Computed values

crystal & system & functional & remark & ⁶⁷Zn quadrupolar coupling constant C_Q [MHz] \\
\hline
InGaZnO$_4$ (amorphous, low density, 5.24 g/cm³) & Zn atom (bonded to 4 O; 3.34 Å from the defect) at an O vacancy holding one H (charge +1; as H on metal; the missing O was bonded to 2 Ga and 1 Zn; nearest metals Ga at 1.7 Å, Zn at 1.8 Å, Ga at 2.8 Å, Zn at 3.4 Å and Ga at 3.7 Å) & HSE06 on r2SCAN geometries & such values missed their lab check; a learned potential made the glass; the structure isn't a minimum in HSE06; includes a lasting rearrangement of the glass & 30.3 \\